{"formula": "Mo2P3F3", "sg": "Cmmm, no. 65", "xc": "PET-MAD-S 1.6 (machine-learned potential)", "volume [Å^3/atom]": 20.3}
{"formula": "RuCu3", "sg": "R-3m, no. 166", "xc": "DFT-PBE", "volume [Å^3/atom]": 12.6}
{"formula": "Ba2ZrNbO6", "sg": "P4/mmm, no. 123", "xc": "SevenNet-0 (machine-learned potential)", "volume [Å^3/atom]": 14.9}
{"formula": "body-centered cubic vanadium", "xc": "PW91", "N(E) within ~0.2 eV of EF [states/eV per atom]": 1.814, "Fermi velocity averaged over the Fermi surface [10⁵ m/s]": 3.854}
{"formula": "NbOBrI", "case": "sheet, +3% biaxial strain in its plane", "xc": "HSE06@PBE", "ionization energy [eV]": 5.53}
{"formula": "Sn3Si", "sg": "P-4m2, no. 115", "case": "-1.5% (100) biaxial strain", "xc": "GFN1-xTB (tight binding)", "E_strained − E_unstrained [meV/atom]": 3.226, "average in-plane stress (σxx + σyy)/2 (tensile > 0) [GPa]": -1.167}
{"formula": "CaTi4P6O24", "sg": "R-3, no. 148", "case": "+1.5% [0001] uniaxial strain", "xc": "DFT-PBEsol", "a [Å]": 8.407, "unit-cell edge length c [Å]": 22.25, "calculated density [g/cm^3]": 2.931, "average nearest-neighbor distance [Å]": 1.604, "shortest center-to-vertex distance in the Ca coordination polyhedron [Å]": 2.438, "distance from Ca to its farthest first-shell neighbor [Å]": 2.438, "experiment": "unstrained CaTi4P6O24 (NaSiCON type, R-3): a = 8.375, c = 22.061 Å"}
{"formula": "Fe4Ni", "sg": "C2/m", "case": "+3% biaxial strain in the (100) plane", "xc": "PET-OMat-S (machine-learned potential)", "volume [Å^3/atom]": 11.6}
{"formula": "cadmoselite (cadmium selenide)", "xc": "DFT-PBEsol", "theoretical smallest direct gap [eV]": 0.542, "experiment": "band gap 1.8 eV (295 K)"}
{"formula": "BaTaPO2", "sg": "P4/mmm", "xc": "DFT-r2SCAN", "enthalpy of formation [eV/atom]": -2.16}
{"formula": "NbWS3Te", "sg": "Pm, no. 6", "case": "-0.5% (001) biaxial strain", "xc": "PBE+D3(BJ)", "theoretical Eg [eV]": 0.00}
{"formula": "MnFeNi6", "sg": "P4/mmm, no. 123", "xc": "DFT-PBE", "volume [Å^3/atom]": 11.3}
{"formula": "cubic palladium diselenide", "xc": "r²SCAN+rVV10", "N(E) within ~0.4 eV of EF [states/eV per atom]": 0.561}
{"formula": "In2GaAlO6", "sg": "P-6m2, no. 187", "case": "-1% (11-20) biaxial strain", "xc": "DFT (LDA)", "volume [Å^3/atom]": 10.9}
{"formula": "PbHgSSe", "sg": "P4/mmm, no. 123", "xc": "DFT-PBEsol", "c13 [GPa]": 36.46, "c33 [GPa]": 137.8, "c44 [GPa]": 16.18, "ν_VRH": 0.332, "polycrystalline longitudinal elastic wave velocity vl [km s⁻¹]": 3.233, "shear sound speed (polycrystalline) [km s⁻¹]": 1.621}
{"formula": "ScZrTaV", "sg": "Pmm2, no. 25", "xc": "MACE-MPA-0 (machine-learned potential)", "enthalpy of formation [eV/atom]": 0.28}